r²SCAN+DMFT at 600 K with a fixed double counting run on CaMnC (space group P42/nnm), double counting: fixed, bands: r2scan, kelvin: 600 finished: relative resistivity variation (assumed scattering rate 1/τ → 0.1/τ) = 4 %, paramagnetic-state power factor at 600 K from dynamical mean-field theory = 0.1 μW/(cm K²), paramagnetic DMFT electronic thermal conductivity at 600 K = 5.4 W/(m K)
r²SCAN+DMFT at 600 K with a fixed double counting run on monoclinic Fe-Ga compound Fe7Ga3 (space group C2/m) finished: relative resistivity variation (assumed scattering rate 1/τ → 0.1/τ) = 4 %, paramagnetic-state power factor at 600 K from dynamical mean-field theory = 0.1 μW/(cm K²), paramagnetic DMFT electronic thermal conductivity at 600 K = 11.0 W/(m K)
r²SCAN+DMFT at 600 K with J = 0.95 eV and a fixed double counting run on monoclinic iron aluminum silicide (Fe8Al2Si) (space group C2/m), j: 0.95, double counting: fixed, bands: r2scan, kelvin: 600 finished: relative resistivity variation (assumed scattering rate 1/τ → 0.1/τ) = 2 %, paramagnetic-state power factor at 600 K from dynamical mean-field theory = 0.3 μW/(cm K²), paramagnetic DMFT electronic thermal conductivity at 600 K = 9.0 W/(m K)
r²SCAN+DMFT at 600 K with a fixed double counting run on tetragonal Mn-Fe-Al compound Mn3FeAl4 (space group P4/mmm) finished: relative resistivity variation (assumed scattering rate 1/τ → 0.1/τ) = 8 %, paramagnetic-state power factor at 600 K from dynamical mean-field theory = 0.0 μW/(cm K²), electron thermal conductivity at 600 K from dynamical mean-field theory = 10.3 W/(m K)
r²SCAN+DMFT at 600 K with a fixed double counting run on Fe4CoAl2 (space group R-3m) finished: relative resistivity variation (assumed scattering rate 1/τ → 0.1/τ) = 5 %, paramagnetic-state power factor at 600 K from dynamical mean-field theory = 0.6 μW/(cm K²), paramagnetic DMFT electronic thermal conductivity at 600 K = 8.5 W/(m K)
r²SCAN+DMFT at 600 K with a fixed double counting run on orthorhombic lutetium iron carbide (LuFeC2) (space group Amm2) finished: relative resistivity variation (assumed scattering rate 1/τ → 0.1/τ) = 63 %
r²SCAN+DMFT at 600 K with a fixed double counting run on Fe6Si2B (space group P-62m) finished: relative resistivity variation (assumed scattering rate 1/τ → 0.1/τ) = 6 %, paramagnetic DMFT electronic thermal conductivity at 600 K = 11.5 W/(m K)
r²SCAN+DMFT at 600 K with a fixed double counting run on B2 FeCo, double counting: fixed, bands: r2scan, kelvin: 600 finished: relative resistivity variation (assumed scattering rate 1/τ → 0.1/τ) = 9 %, paramagnetic-state power factor at 600 K from dynamical mean-field theory = 0.2 μW/(cm K²), paramagnetic DMFT electronic thermal conductivity at 600 K = 18.5 W/(m K)
r²SCAN+DMFT at 600 K with a fixed double counting run on orthorhombic diiron carbide (space group Pnnm) finished: relative resistivity variation (assumed scattering rate 1/τ → 0.1/τ) = 13 %, paramagnetic DMFT electronic thermal conductivity at 600 K = 14.1 W/(m K)
r²SCAN+DMFT at 600 K run on orthorhombic chromium iridium oxide (CrIrO4) (space group Cmmm) finished: relative resistivity variation (assumed scattering rate 1/τ → 0.1/τ) = 57 %
r²SCAN+DMFT at 600 K with a fixed double counting run on orthorhombic manganese iron germanide (Mn4FeGe) (space group Cmmm) finished: relative resistivity variation (assumed scattering rate 1/τ → 0.1/τ) = 1 %, paramagnetic-state power factor at 600 K from dynamical mean-field theory = 0.4 μW/(cm K²), electron thermal conductivity at 600 K from dynamical mean-field theory = 9.53 W/(m K)
r²SCAN+DMFT at 600 K with a fixed double counting run on hexagonal iron germanide (space group P6/mmm) finished: relative resistivity variation (assumed scattering rate 1/τ → 0.1/τ) = 20 %, paramagnetic DMFT electronic thermal conductivity at 600 K = 14.4 W/(m K)